First-principles data

With DFT-r2SCAN, we obtain for Ra2MgPuO6 in Fm-3m a splitting between the top valence band and the next same-spin band of 0.97 eV.
With DFT-r2SCAN, we obtain for Mn<sub>2</sub>NbAl in P4/mmm, tetragonal an average Bader charge of Mn of -0.44 e, an average Bader charge of Nb of 0.46 e and an average Bader charge of Al of 0.42 e.
With DFT-r2SCAN, we obtain for ErOsB<sub>2</sub> in Pnma, orthorhombic (remark: metallic, and in good metals electrons carry most of the heat) a Pugh ratio (K/G) of 1.60, a speed of longitudinal sound waves of 5.64 km s⁻¹, a transverse sound velocity of 3.29 km s⁻¹, a mean acoustic wave velocity of 3.65 km s⁻¹, a Debye temperature (Θ<sub>D</sub>) of 473 K and an amorphous limit of the lattice thermal conductivity of 1.3 W/(m K).
With DFT-r2SCAN, we obtain for SrNiTiS<sub>3</sub> in P2<sub>1</sub>/m, monoclinic a cell volume per atom of 18.9 Å³/atom.